First-principles data

Task: estimate the harmonic transition-state theory on RPBE//rev-vdW-DF2 result for the elementary step C$_{2}$H$_{4}$* → 2CH$_{2}$* on the Ru(10$\bar{1}$1) surface.
Answer: log10(k$_{f}$/s⁻¹) at 200 °C 4.7, log10(k$_{f}$/s⁻¹) at 300 °C 6.3, log10(k$_{f}$/s⁻¹) at 400 °C 7.4, log10(k$_{rev}$/s⁻¹) at 300 °C, per site at unit coverages 2.8 and log10 of the reactive sticking coefficient at 300 °C -3.8